DFT results

| Compound | Case | Functional | Remark | Result |
|---|---|---|---|---|
| gas-phase reaction of Pt(CH2CHCH2)2 with CH4 giving the oxidative-addition product PtH(CH2CHCH2)2(CH3) | - | ωB97X-D3(BJ) | a species has a lower, rearranged form | Hirshfeld charge on the Pt in the product 0.44 e |
| interstitial H in a non-crystalline In-Ga-Zn mixed oxide (In:Ga:Zn = 1:1:4 by moles of metal) | 156-atom sample no. 2, Fermi level at the conduction band minimum, against ½H2 | HSE06 | a learned potential made the glass; the activation energy is too high, to judge by measurements | lowest formation energy plus long-range migration barrier (charge +1) 0.01 eV |